| Compound | Space group | Functional | Computed bandgap energy [eV] |
|---|---|---|---|
| ZrPtS₄ | P2/m | GW (G₀W₀@PBE) | 1.3 |